DFT results

According to r2SCAN, B_Si-C_Si in beta-SiC (3C polytype, charge 0, Cs symmetry, local vibrational mode: the 3rd highest of 6, mostly of atoms other than the defect's C and B, in a phonon gap) has a mode KE fraction on one C at 1.65 Å from defect B (max. of 3 values) of 0.30, a 2nd highest kinetic energy distribution (KED) fraction among the 3 carbon atoms 1.65 Å from the defect's boron of 0.16, a fractional contribution to the mode's kinetic energy from one C neighbor 1.68 Å from the defect C (top contributor of 2 such neighbors) of 0.07, a kinetic energy distribution (KED) fraction of the mode for C at 1.68 Å from the defect C (lower-share atom of 2) of 0.05, a mode KE fraction on one nearby C of 0.05 and a KE(defect B)/KE(mode) of 0.04.
According to r2SCAN, B on Ge's site next to P on Si's site in zinc-blende SiGe (space group F-43m) (an ordered alloy, charge 0, C3v symmetry, local vibrational mode: the highest of 5, 2-fold degenerate) has a KE(defect B)/KE(mode) of 0.81, a mode KE fraction on one Si at 2.12 Å from defect B (max. of 3 values) of 0.06, a 2nd highest kinetic energy distribution (KED) fraction among the 3 silicon atoms 2.12 Å from the defect's boron of 0.06 and a fraction of the mode's kinetic energy on a Si atom 2.12 Å from the defect's B atom (3rd largest fraction among 3 such atoms) of 0.06.
At the r2SCAN level, O on As's site in zinc-blende AlAs (space group F-43m) (charge -1, Cs symmetry, local vibrational mode: the highest of 8) shows a KE(defect O)/KE(mode) of 0.75, a proportion of the vibrational mode's kinetic energy carried by an Al neighbour 1.85 Å away from the O of the defect (greater share of 2 such neighbours) of 0.12, a proportion of the vibrational mode's kinetic energy carried by an Al neighbour 1.85 Å away from the O of the defect (lesser share of 2 such neighbours) of 0.12 and a vibration angle of the defect's O atom from a ⟨110⟩ direction of 0 °.
At the r2SCAN level, P_N-V_Ga in wurtzite GaN (charge -3, Cs symmetry, local vibrational mode: the 2nd highest of 3, in a phonon gap) shows a KE(defect P)/KE(mode) of 0.72, a greater of the fractional contributions to the mode kinetic energy from the 2 Ga neighbours 2.23 Å away from the P of the defect of 0.16, a fraction of the mode's kinetic energy on a Ga atom 2.23 Å from the defect's P atom (smaller fraction of 2 such atoms) of 0.07 and an inclination to the c axis of the motion of the phosphorus atom in the defect of 72 °.
At the r2SCAN level, N_i in diamond (C) (charge 0, C2v symmetry, local vibrational mode: the 2nd highest of 2) shows a KE(defect N)/KE(mode) of 0.51, a squared amplitude of the normalized mass-weighted eigenvector on a C atom 1.38 Å from the defect N of 0.25, a squared amplitude of the normalized mass-weighted eigenvector on a C atom 1.39 Å from the defect N of 0.20 and a vibration angle of the defect's N atom from a ⟨110⟩ direction of 1 °.
At the r2SCAN level, C_O-Sc_Hf in polar orthorhombic HfO2 (space group Pca2_1, No. 29) (charge +2, at a 3-fold site of O, C1 symmetry, local vibrational mode: the highest of 2) shows a KE(defect C)/KE(mode) of 0.68, a fractional contribution to the kinetic energy of the mode from one oxygen atom located 1.40 Å from the defect carbon of 0.20 and a fractional contribution to the kinetic energy of the mode from one oxygen atom located 1.41 Å from the defect carbon of 0.11.
According to r2SCAN, N on As's site next to O on As's site in zinc-blende GaAs (space group F-43m) (charge +1, Cs symmetry, local vibrational mode: the 3rd highest of 6, shared by the defect's N and O) has a KE(defect O)/KE(mode) of 0.56, a KE(defect N)/KE(mode) of 0.36 and a vibration angle of the defect's O atom from a ⟨111⟩ direction of 19 °.
At the r2SCAN level, Al_Si-V_O in zircon-type HfSiO4 (charge +1, Cs symmetry, local vibrational mode: the highest of 2, in a phonon gap) shows a proportion of the vibrational mode's kinetic energy carried by an O neighbour 1.71 Å away from the Al of the defect (greater share of 2 such neighbours) of 0.35, a proportion of the vibrational mode's kinetic energy carried by an O neighbour 1.71 Å away from the Al of the defect (lesser share of 2 such neighbours) of 0.22 and a KE(defect Al)/KE(mode) of 0.20.
At the r2SCAN level, C_S-N_S in 2H-MoS2 (2H polytype, at the measured lattice, charge -1, C3v symmetry, local vibrational mode: the highest of 4, 2-fold degenerate) shows a KE(defect C)/KE(mode) of 0.92, a mode KE fraction on one Mo at 2.02 Å from defect C (max. of 3 values) of 0.03, a 2nd highest kinetic energy distribution (KED) fraction among the 3 molybdenum atoms 2.02 Å from the defect's carbon of 0.02 and a fraction of the mode's kinetic energy on a Mo atom 2.02 Å from the defect's C atom (3rd largest fraction among 3 such atoms) of 0.02.
According to r2SCAN, N_O in hexagonal La2O3 (charge +4, at a 4-fold site of O, C1 but nearly Cs symmetry, local vibrational mode: the 2nd highest of 3, an asymmetric O-N-O stretch) has a KE(defect N)/KE(mode) of 0.62, a fractional contribution to the kinetic energy of the mode from one oxygen atom located 1.37 Å from the defect nitrogen of 0.22, a fractional contribution to the kinetic energy of the mode from one oxygen atom located 1.36 Å from the defect nitrogen of 0.14 and an inclination to the c axis of the motion of the nitrogen atom in the defect of 82 °.
According to r2SCAN, C_Ge-In_Ge in diamond-cubic Ge (space group Fd-3m, No. 227) (at the measured lattice, charge -1, C3v symmetry, local vibrational mode: the highest of 2, 2-fold degenerate) has a KE(defect C)/KE(mode) of 0.93, a mode KE fraction on one Ge at 2.06 Å from defect C (max. of 3 values) of 0.02, a 2nd highest kinetic energy distribution (KED) fraction among the 3 germanium atoms 2.06 Å from the defect's carbon of 0.02 and a fraction of the mode's kinetic energy on a Ge atom 2.06 Å from the defect's C atom (3rd largest fraction among 3 such atoms) of 0.02.
According to r2SCAN, C_S-Mo_W in 2H-WS2 (space group P6_3/mmc, No. 194) (2H polytype, at the measured lattice, charge 0, Cs symmetry, local vibrational mode: the 3rd highest of 5, mainly a stretch of Mo-C) has a KE(defect C)/KE(mode) of 0.92, a squared amplitude of the normalized mass-weighted eigenvector on a Mo atom 2.02 Å from the defect C of 0.06 and an inclination to the c axis of the motion of the carbon atom in the defect of 57 °.
At the r2SCAN level, P_In in zinc-blende InP (space group F-43m, No. 216) (charge 0, C3v symmetry, local vibrational mode: the 3rd highest of 6, mostly of atoms other than the defect's P, in a phonon gap) shows a maximum single-atom fractional contribution to the kinetic energy of the mode among the 3 phosphorus atoms 2.26 Å from the defect's phosphorus atom of 0.43, a fraction of the mode's kinetic energy on one P atom 2.26 Å from the defect P (2nd largest among 3 such atoms) of 0.23 and a weight in the mode's kinetic energy distribution (KED) of a single P at 2.26 Å from the defect P, 3rd highest of 3 such atoms of 0.21.
At the r2SCAN level, Si_Zr-V_Zr in m-ZrO2 (charge -4, C1 symmetry, local vibrational mode: the 2nd highest of 3, mainly a stretch of O-Si) shows a proportion of the vibrational mode's kinetic energy carried by an O neighbour 1.58 Å away from the Si of the defect (greater share of 2 such neighbours) of 0.56, a proportion of the vibrational mode's kinetic energy carried by an O neighbour 1.58 Å away from the Si of the defect (lesser share of 2 such neighbours) of 0.21 and a KE(defect Si)/KE(mode) of 0.20.
According to r2SCAN, N_Se-V_Se in zinc-blende ZnSe (charge -1, Cs symmetry, local vibrational mode: the 2nd highest of 4) (remark: the structure may be metastable in r2SCAN) has a KE(defect N)/KE(mode) of 0.92, a greater of the fractional contributions to the mode kinetic energy from the 2 Zn neighbours 1.98 Å away from the N of the defect of 0.04, a fraction of the mode's kinetic energy on a Zn atom 1.98 Å from the defect's N atom (smaller fraction of 2 such atoms) of 0.04 and a vibration angle of the defect's N atom from a ⟨110⟩ direction of 1 °.
According to r2SCAN, V_Cd-H_i in zinc-blende CdTe (space group F-43m, No. 216) (charge -1, C3v symmetry, local vibrational mode: the 2nd highest of 2, a bend or wag of H across its bond to Te, 2-fold degenerate) has a KE(defect H)/KE(mode) of 0.98.
According to r2SCAN, P_O in wurtzite ZnO (space group P6_3mc, No. 186) (charge 0, Cs symmetry, local vibrational mode: the highest of 3, in a phonon gap) (remark: may depend on the cell's size and k-points) has a KE(defect P)/KE(mode) of 0.66, a mode KE fraction on one Zn at 2.25 Å from defect P (max. of 3 values) of 0.10, a 2nd highest kinetic energy distribution (KED) fraction among the 3 zinc atoms 2.25 Å from the defect's phosphorus of 0.07, a fraction of the mode's kinetic energy on a Zn atom 2.25 Å from the defect's P atom (3rd largest fraction among 3 such atoms) of 0.05, a squared amplitude of the normalized mass-weighted eigenvector on a Zn atom 2.26 Å from the defect P of 0.02 and an inclination to the c axis of the motion of the phosphorus atom in the defect of 69 °.
At the r2SCAN level, P_Si-H_i in zircon-type ZrSiO4 (charge 0, Cs symmetry, local vibrational mode: the highest of 5, mainly a stretch of P-H) shows a KE(defect H)/KE(mode) of 0.98 and an inclination to the c axis of the motion of the hydrogen atom in the defect of 61 °.
At the r2SCAN level, Al_In in bixbyite In2O3 (charge 0, S6 symmetry, local vibrational mode: the only one, in a phonon gap) shows a weight in the mode's kinetic energy distribution (KED) of a single O at 1.98 Å from the defect Al, 6th highest of 6 such atoms of 0.02 and a vibration angle of the defect's Al atom from a ⟨111⟩ direction of 1 °.
At the r2SCAN level, C on O's site next to Sc on Hf's site in HfZrO4 (space group Pc) (polar orthorhombic phase, Hf and Zr in alternate (001) planes, charge +1, at a 3-fold site of O, C1 symmetry, local vibrational mode: the only one, mainly a stretch of O-C) (remark: the structure may be metastable in r2SCAN; the ground state's spin is unsure) shows a KE(defect C)/KE(mode) of 0.60, a fractional contribution to the kinetic energy of the mode from one oxygen atom located 1.43 Å from the defect carbon of 0.35 and a fractional contribution to the kinetic energy of the mode from one oxygen atom located 1.56 Å from the defect carbon of 0.03.
According to r2SCAN, S on Si's site next to interstitial F in diamond cubic Si (space group Fd-3m) (charge 0, C1 but nearly Cs symmetry, local vibrational mode: the only one, mainly a stretch of Si-F) has a KE(defect F)/KE(mode) of 0.64, a squared amplitude of the normalized mass-weighted eigenvector on a Si atom 1.62 Å from the defect F of 0.36 and a vibration angle of the defect's F atom from a ⟨111⟩ direction of 8 °.
At the r2SCAN level, Si_Ga-Si_Ga in 3C-GaP (charge 0, Cs symmetry, local vibrational mode: the highest of 6, shared by the defect's Si and Si) (remark: the structure may be metastable in r2SCAN) shows a fraction of the mode's kinetic energy on the defect Si atom that is closer to its nearest P of 0.40, a squared amplitude of the normalized mass-weighted eigenvector on a P atom 2.26 Å from the defect Si of 0.30, a fraction of the mode's kinetic energy on the defect Si atom that is farther from its nearest P of 0.19, a greater of the fractional contributions to the mode kinetic energy from the 2 P neighbours 2.27 Å away from the Si of the defect of 0.04, a fraction of the mode's kinetic energy on a P atom 2.27 Å from the defect's Si atom (smaller fraction of 2 such atoms) of 0.04 and a θ from ⟨111⟩ of the mode eigenvector on the defect's Si with the shorter nearest-neighbor P distance of 17 °.